Simulation summary

With PET-OMat-S+D3(BJ) (machine-learned potential), we obtain for ordered In0.75Al0.25P0.75Sb0.25 in Pmm2 (+2% biaxial strain parallel to (100)) an energy relative to the unstrained structure of 7.668 meV/atom and an avg. in-plane stress (+ = tension) of 2.315 GPa.
With GGA-PBEsol, we obtain for ZrTe in P4/nmm (remark: doubtful) a linear thermal expansion coefficient parallel to the c axis at 300 K of 15.73 10⁻⁶/K.
With r²SCAN, we obtain for Cs2CoS2F in P-3m1 ([0001] axis strained uniaxially by +0.75%) a lowest optical-branch frequency at the BZ center (negative for an imaginary mode) of 48.63 cm⁻¹, a one-third of the trace of the high-frequency dielectric tensor of 6.839 and a mean long-wavelength refractive index of 2.615.
With rVV10, we obtain for Hf2S3Te in P3m1 (remark: without LO-TO splitting) an ω_max(Γ) of 307 cm⁻¹.